Q: What does r2SCAN+rVV10 give for rhombohedral RbNdSe$_2$(10$\bar{1}$4)/hexagonal molybdenum ditelluride (0001)?
A: The work of separation is 0.324 J/m², the shortest distance across is 3.71 Å and the interface dipole is -0.278 eV.